{"compound": "AgIn3", "space_group": "Pm-3m, #221", "method": "r2SCAN meta-GGA", "interband ε2 (0.5 eV)": 89, "interband ε2 (0.75 eV)": 31, "interband ε2 (1 eV)": 28, "interband ε2 (1.25 eV)": 58, "interband ε2 (1.5 eV)": 46, "interband ε2 (2 eV)": 19}
{"compound": "rubidium germanium triiodide", "space_group": "P212121, #19", "method": "r2SCAN+rVV10", "calculated least direct gap with spin-orbit coupling [eV]": 2.34}
{"compound": "LiNi4Cd", "space_group": "F-43m", "method": "r2SCAN meta-GGA", "unscreened plasma energy of free electrons [eV]": 4.29, "lowest plasmon [eV]": 7.81, "plasmonic quality −ε1/ε2 at 633 nm": 0.53, "sunlight absorbed by an opaque piece [%]": 33, "daylight through a 10 nm film [%]": 27, "mean interband ε2 from 800 to 2500 nm": 53}
{"compound": "CuMo2O8Zn", "space_group": "P1, #1", "method": "r2SCAN meta-GGA", "electron density of states mass [m_e]": 9.2, "effective density of conduction states at 300 K [per cm³]": 7e+20, "distance to the next conduction band of its spin [eV]": 0.05, "distance to the conduction bottom of the other spin [eV]": 1.97, "hole mass [m_e]": 9.1, "hole density of states mass [m_e]": 8.3}
{"compound": "C3Cr2Sc2", "space_group": "C2/m, #12", "method": "r2SCAN meta-GGA", "electrons per atom (filled shells, Sc 3d)": 1.8, "electrons per atom (filled shells, Cr 3d)": 5.0, "band centre from the Fermi level (filled shells, Cr 3d) [eV]": -2.84, "electrons per atom (filled shells, C 2p)": 3.3, "band centre from the Fermi level (filled shells, C 2p) [eV]": -3.74}
{"compound": "HgMgS2", "space_group": "Pna21, #33", "method": "r2SCAN meta-GGA", "elastic constant (C11) [GPa]": 83.6, "elastic constant (C12) [GPa]": 49.1, "elastic constant (C13) [GPa]": 42.7, "elastic constant (C22) [GPa]": 81.6, "elastic constant (C23) [GPa]": 42.3, "elastic constant (C33) [GPa]": 95.9}
{"compound": "Po3U", "space_group": "P21/m, #11", "method": "r2SCAN+rVV10", "volume [Å³/atom]": 36.4}
{"compound": "GaIO6Pb", "space_group": "P312, #149", "method": "r2SCAN meta-GGA", "calculated least direct gap [eV]": 2.68, "calculated band gap with spin-orbit coupling [eV]": 2.23}